Computed values

crystal	space group	system	expt.	theory	calculated E_gap [eV]
trigonal AlScAg2O4	P-3m1	1 + 1 superlattice	-	HSE06	2.98
rhombohedral AlInP2	R3m	-	Al0.5In0.5P (alloy, F-43m): smallest direct gap 2.61 eV (film, 6e+17 carriers per cm³, p-type cladding layer in laser structure, photoreflectance)	GW (G0W0 from HSE06)	2.14
tetragonal rubidium niobate	P4mm	-	-	sX-LDA	2.94
trigonal AlIn7N8	P3m1	-	-	r2SCAN	0.27
tetragonal silicon carbide	P4_2/mnm	+1.6% biaxial strain in the (001) plane	unstrained SiC (4H, P63mc): band gap 3.2 eV (300 K)	SCAN	2.41
orthorhombic AlGaTe3	Cmc2_1	-	-	HSE06+D3(BJ)	1.14
monoclinic In3AuBa2	Cm	-	-	vdW-DF-C09	0.00
hexagonal Ti6GeSi	P-6m2	-	-	HSE06	0.00